Computed values

We ran DFT (LDA) on SnGe2O6 (C222) and found that its conduction-band effective mass is 0.39 mₑ.
When orthorhombic Hf3O12Sr4Zr (Pmmm) (at p = 2 GPa) is calculated with DFT-PBEsol, the conduction-band effective mass is 0.47 mₑ.
When orthorhombic AuF4Sc (Cmmm) is calculated with AM05, the conduction-band effective mass is 0.75 mₑ.
We ran DFT-r2SCAN on a nanosheet of SSe5Sn3 (remark: doubtful) and found that its conduction-band effective mass is 0.33 mₑ.